Task: estimate the r2SCAN result for a neutral Ge vacancy (site 1 of 4) in SnGe4S2Te3 [Cm] (30-atom cell).
Answer: mean outward NN displacement Δr around the defect 0.118 Å and largest displacement of a host atom 0.519 Å

Q: What does MACE-MPA-0 (machine-learned potential) give for a Zn<sub>Ge</sub> center in tetragonal Ge1 Pd2 [I4/mmm, tetragonal] (1 in 8) (remark: doubtful)?
A: The substitution energy E<sub>sub</sub> is 0.19 eV.

Task: estimate the PBEsol result for monoclinic Au3 Bi2 Sn2 [C2/m, monoclinic].
Answer: calculated energy gap 0.00 eV

Q: What does PBEsol+DMFT give for a (010)-oriented orthorhombic Ge1 Pd1 Y2 surface [Amm2, orthorhombic] (3.9 Å film)?
A: The largest long-lived d-shell local moment in the paramagnetic state is 0.022 μ_B and the max. instantaneous d moment is 0.770 μ_B.

Task: estimate the PBEsol result for a (110)-oriented orthorhombic Nb1 W1 surface [Amm2, orthorhombic] (7.8 Å film).
Answer: electron work function 4.02 eV

Q: What does r²SCAN+D3(BJ) give for a neutral W vacancy (next to 6 Se) in W3VS4Se4 [P3m1] (36-atom cell, from the pure elements)?
A: The E<sub>form</sub> is 5.23 eV.

Task: estimate the PBEsol result for Pb substituting for Al in Co2Cu2Al [R-3m] (1 in 7) (remark: doubtful: the cells may be in different spin or electronic states, so their differences needn't come from the stated change).
Answer: electronic density of states near the Fermi level (within about 0.4 eV) 0.901 states/eV per atom and total spin moment per cell 13.91 μ_B

Q: What does r²SCAN+SOC give for a Cu<sub>Au</sub> center in tetragonal Au1 Ru2 Y3 [P4/mmm, tetragonal] (1 in 4)?
A: The electronic density of states near the Fermi level (within about 0.4 eV) is 0.490 states/eV per atom.

Q: What does HSE06 give for a (100)-oriented tetragonal Co2 Ti2 Y1 surface [I4/mmm, tetragonal] (4.1 Å film)?
A: The calculated energy gap is 0.00 eV.

Task: estimate the r2SCAN result for monoclinic Cd1 Cs1 Cu1 S1 Se1 [C2/m, monoclinic].
Answer: ΔE<sub>f</sub> -0.87 eV/atom

Q: What does HISS give for a neutral Va<sub>Nb</sub> center (site 1 of 2) in a sheet of Nb2 S8 Sn1 Ti1 (36-atom cell) (remark: doubtful)?
A: The electron work function is 5.86 eV.

Task: estimate the r2SCAN result for a film with its surfaces parallel to the (110) planes of Au8 Pd1 (about 12 Å thick ({100} on the underlying cubic axes), with Pt for the outermost Au).
Answer: calculated energy gap 0.00 eV

Task: estimate the HSE03 result for MgZr3Rh4 [R-3m].
Answer: calculated energy gap 0.00 eV

As measured, Cu3Ge (Pmmn) has a work function of 4.47 eV (epitaxial film on sapphire, average value, Kelvin probe force microscopy).
Task: estimate the r2SCAN result for a (001)-oriented orthorhombic Cu<sub>3</sub>Ge surface (9.0 Å film).
Answer: electron work function 4.62 eV

Q: What does r²SCAN+SOC give for an Al<sub>Zn</sub> center in tetragonal Cu3 Ni4 Zn1 [I4/mmm, tetragonal] (1 in 4)?
A: The substitution energy E<sub>sub</sub> is -1.33 eV.

Q: What does SevenNet-l3i5 (machine-learned potential) give for a Mo<sub>Ta</sub> center (site 1 of 2) in tetragonal C4 Nb1 Ta2 Ti1 [P4mm, tetragonal] (1 in 8)?
A: The substitution energy E<sub>sub</sub> is 1.48 eV.

Q: What does r²SCAN+SOC give for a (010)-oriented orthorhombic In1 Sb2 Zr1 surface [Amm2, orthorhombic] (7.9 Å film)?
A: The surface energy per unit area is 0.82 J/m2.

Q: What does r2SCAN give for a (010)-oriented orthorhombic Ir5 Mn1 surface [Cmmm, orthorhombic] (5.7 Å film) (remark: doubtful)?
A: The electron work function is 5.27 eV.

Q: What does PBEsol+SOC give for a Cr<sub>Mo</sub> center in tetragonal Mo1 Nb2 Si2 [P4/mbm, tetragonal] (1 in 6)?
A: The electronic density of states near the Fermi level (within about 0.4 eV) is 0.658 states/eV per atom, the max. atomic spin moment m<sub>s</sub> is 1.804 μ_B and the maximum on-site orbital magnetic moment (absolute value) is 0.013 μ_B.

Task: estimate the HSE06 result for a (010)-oriented monoclinic Pb4 S3 Se2 Sn1 surface [Cm, monoclinic] (8.4 Å film).
Answer: calculated energy gap 1.75 eV

Task: estimate the HISS result for a (001)-oriented tetragonal Cu8 Sn1 surface [I4/mmm, tetragonal] (7.4 Å film) (remark: doubtful: the k-mesh, or the interpolation on it, may be too coarse).
Answer: electron work function 4.54 eV

Q: What does HSE06 give for Fe substituting for Cu in CaCu6O8 [Fm-3m] (1 in 24)?
A: The total spin moment per cell is 3 μ_B and the max. atomic spin moment m<sub>s</sub> is 2.646 μ_B.

Q: What does r²SCAN-L give for hexagonal Ni3 Rh1 [P6<sub>3</sub>/mmc, hexagonal] (remark: doubtful: it includes the strain energy of another functional's geometry)?
A: The ΔE<sub>f</sub> is 0.03 eV/atom.

Q: What does HSE06 give for a film with its surfaces parallel to the (10-10) planes of Cu2 Li1 P2 Y1 (about 14 Å thick, with Au for the outermost Cu)?
A: The electronic density of states near the Fermi level (within about 0.2 eV) is 0.070 states/eV per atom.